When tetragonal GaSr<sub>2</sub>O<sub>3</sub>H (space group I4mm) is calculated with r2SCAN+D3(BJ), the average ε<sub>∞</sub> is 3.772, the directionally averaged long-wavelength refractive index is 1.942 and the Δn (n<sub>e</sub> − n<sub>o</sub>) is -0.004.